## NaBiF6 (R-3)
r2SCAN+rVV10 results
minimum splitting between the top two valence bands near the VBM: 0.00 eV